DFT-r2SCAN run on TiVPt₂ (space group #123) finished: absorption of a small sphere in water (400 to 700 nm) = 11 μm²/μm³, absorption of a small sphere in water (700 to 1350 nm) = 3.2 μm²/μm³
DFT-r2SCAN run on NiAu₂Zn₅ (space group #139) finished: absorption of a small sphere in water (400 to 700 nm) = 16 μm²/μm³, absorption of a small sphere in water (700 to 1350 nm) = 3.5 μm²/μm³
DFT-r2SCAN run on Pd8Sb2S (space group C2/m) finished: absorption of a small sphere in water (400 to 700 nm) = 19 μm²/μm³, absorption of a small sphere in water (700 to 1350 nm) = 5.9 μm²/μm³
DFT-r2SCAN run on CaAu₆Al₃ (space group #1) finished: absorption of a small sphere in water (400 to 700 nm) = 18 μm²/μm³, absorption of a small sphere in water (700 to 1350 nm) = 3.1 μm²/μm³
DFT-r2SCAN run on Hf₄AlC₂N (space group #194) finished: absorption of a small sphere in water (400 to 700 nm) = 14 μm²/μm³, absorption of a small sphere in water (700 to 1350 nm) = 7.0 μm²/μm³
DFT-r2SCAN run on Y₂Pd₃Cu₂ (space group #12) finished: absorption of a small sphere in water (400 to 700 nm) = 19 μm²/μm³, absorption of a small sphere in water (700 to 1350 nm) = 5.2 μm²/μm³
DFT-r2SCAN run on ordered Hf₀.₅Zr₀.₅Ni₂ (space group #216) finished: absorption of a small sphere in water (400 to 700 nm) = 14 μm²/μm³, absorption of a small sphere in water (700 to 1350 nm) = 2.5 μm²/μm³
DFT-r2SCAN run on YRh₁₂B₆ (space group #166) finished: absorption of a small sphere in water (400 to 700 nm) = 14 μm²/μm³, absorption of a small sphere in water (700 to 1350 nm) = 4.1 μm²/μm³
DFT-r2SCAN run on Y3Cu4Ge2Si2 (space group Immm) finished: absorption of a small sphere in water (400 to 700 nm) = 12 μm²/μm³, absorption of a small sphere in water (700 to 1350 nm) = 5.0 μm²/μm³
DFT-r2SCAN run on SrPd2Al5 (space group Immm) finished: absorption of a small sphere in water (400 to 700 nm) = 17 μm²/μm³, absorption of a small sphere in water (700 to 1350 nm) = 5.4 μm²/μm³
DFT-r2SCAN run on HfZn₂ (space group #194) finished: absorption of a small sphere in water (400 to 700 nm) = 16 μm²/μm³, absorption of a small sphere in water (700 to 1350 nm) = 5.6 μm²/μm³
DFT-r2SCAN run on CaPt₂GaSn (space group #129) finished: absorption of a small sphere in water (400 to 700 nm) = 30 μm²/μm³, absorption of a small sphere in water (700 to 1350 nm) = 4.7 μm²/μm³
DFT-r2SCAN run on Rh5Zn2SiB2 (space group P4/mbm) finished: absorption of a small sphere in water (400 to 700 nm) = 15 μm²/μm³, absorption of a small sphere in water (700 to 1350 nm) = 5.4 μm²/μm³
DFT-r2SCAN run on Pd8Cu2Al (space group C2/m) finished: absorption of a small sphere in water (400 to 700 nm) = 17 μm²/μm³, absorption of a small sphere in water (700 to 1350 nm) = 3.9 μm²/μm³
DFT-r2SCAN run on HfZr₂Pd₂ (space group #127) finished: absorption of a small sphere in water (400 to 700 nm) = 19 μm²/μm³, absorption of a small sphere in water (700 to 1350 nm) = 4.1 μm²/μm³
DFT-r2SCAN run on ScZrRu₂ (space group #225) finished: absorption of a small sphere in water (400 to 700 nm) = 12 μm²/μm³, absorption of a small sphere in water (700 to 1350 nm) = 6.6 μm²/μm³
DFT-r2SCAN run on LaMgAuSi₂ (space group #119) finished: absorption of a small sphere in water (400 to 700 nm) = 12 μm²/μm³, absorption of a small sphere in water (700 to 1350 nm) = 5.6 μm²/μm³
DFT-r2SCAN run on YCu₄Zn₈ (space group #139) finished: absorption of a small sphere in water (400 to 700 nm) = 19 μm²/μm³, absorption of a small sphere in water (700 to 1350 nm) = 3.3 μm²/μm³
DFT-r2SCAN run on SrNi6As2 (space group P4/mmm) finished: absorption of a small sphere in water (400 to 700 nm) = 25 μm²/μm³, absorption of a small sphere in water (700 to 1350 nm) = 5.6 μm²/μm³
DFT-r2SCAN run on Ta4ZnC3 (space group P63/mmc) finished: absorption of a small sphere in water (400 to 700 nm) = 11 μm²/μm³, absorption of a small sphere in water (700 to 1350 nm) = 3.1 μm²/μm³
DFT-r2SCAN run on DyPtAs (space group #194) finished: absorption of a small sphere in water (400 to 700 nm) = 15 μm²/μm³, absorption of a small sphere in water (700 to 1350 nm) = 5.8 μm²/μm³
DFT-r2SCAN run on BaMnAgAs₂ (space group #119) finished: absorption of a small sphere in water (400 to 700 nm) = 11 μm²/μm³, absorption of a small sphere in water (700 to 1350 nm) = 10 μm²/μm³
r²SCAN+rVV10 run on Ba₂AuTe₃ (space group #63) finished: absorption of a small sphere in water (400 to 700 nm) = 5.0 μm²/μm³, absorption of a small sphere in water (700 to 1350 nm) = 12 μm²/μm³
DFT-r2SCAN run on TaNbGe₂As₂ (space group #99) finished: absorption of a small sphere in water (400 to 700 nm) = 6.5 μm²/μm³, absorption of a small sphere in water (700 to 1350 nm) = 3.3 μm²/μm³
DFT-r2SCAN run on La₆Zn₅Ga (space group #65) finished: absorption of a small sphere in water (400 to 700 nm) = 19 μm²/μm³, absorption of a small sphere in water (700 to 1350 nm) = 4.5 μm²/μm³
DFT-r2SCAN run on Y₃Zr₄ (space group #176) finished: absorption of a small sphere in water (400 to 700 nm) = 15 μm²/μm³, absorption of a small sphere in water (700 to 1350 nm) = 4.5 μm²/μm³
DFT-r2SCAN run on Rh₂AuZn₃ (space group #65) finished: absorption of a small sphere in water (400 to 700 nm) = 18 μm²/μm³, absorption of a small sphere in water (700 to 1350 nm) = 5.2 μm²/μm³
DFT-r2SCAN run on NbMoB₂ (space group #26) finished: absorption of a small sphere in water (400 to 700 nm) = 14 μm²/μm³, absorption of a small sphere in water (700 to 1350 nm) = 5.3 μm²/μm³
DFT-r2SCAN run on Sr₂Pt₄Ga₃Ge (space group #115) finished: absorption of a small sphere in water (400 to 700 nm) = 27 μm²/μm³, absorption of a small sphere in water (700 to 1350 nm) = 4.8 μm²/μm³
DFT-r2SCAN run on YMgPt₄ (space group #216) finished: absorption of a small sphere in water (400 to 700 nm) = 15 μm²/μm³, absorption of a small sphere in water (700 to 1350 nm) = 5.5 μm²/μm³
DFT-r2SCAN run on La2Ag2In (space group Cmmm) finished: absorption of a small sphere in water (400 to 700 nm) = 25 μm²/μm³, absorption of a small sphere in water (700 to 1350 nm) = 6.7 μm²/μm³
DFT-r2SCAN run on La₃Pd₈Au (space group #160) finished: absorption of a small sphere in water (400 to 700 nm) = 13 μm²/μm³, absorption of a small sphere in water (700 to 1350 nm) = 4.0 μm²/μm³